According to PBEsol with a finer k-mesh on r2SCAN+rVV10 geometries, an MFM capacitor at 0 V (ferroelectric: tetragonal P4mm PbZr₀.₅Ti₀.₅O₃ (001), both electrodes: Cu (001)) (16 cation planes thick, ending in (Zr,Ti)O2 below and PbO above, ordered alloy, fcc Cu strained to fit the film, single domain) (remark: not checked against measurements; an interface reacted) has an energy of the up-polarized state relative to the down-polarized state of -0.84 J/m^2.
According to PBEsol with a finer k-mesh on r2SCAN+rVV10 geometries, a shorted metal-ferroelectric-metal structure of Pca2_1 ZrO₂(001) with W(110) as top and bottom electrodes (8 cation planes thick, bcc W strained to fit the film, abrupt single-domain model, polarization counted from cubic fluorite, with 1/2 O removed and 1/2 F added for each outermost cation at its top interface) (remark: not checked against measurements) has an energy of the up-polarized state relative to the down-polarized state of -0.08 J/m^2.
According to PBEsol on r2SCAN+rVV10 geometries, a ferroelectric Pca2_1 ZrO₂(001) film sandwiched between Ti-terminated TiN(111) electrodes under short-circuit conditions (8 cation planes thick, rock-salt TiN strained to fit the film, abrupt single-domain model, polarization counted from cubic fluorite, with 1/2 O removed and 1/2 N added for each outermost cation at its top interface) (remark: not checked against measurements) has an energy of the up-polarized state relative to the down-polarized state of -0.19 J/m^2.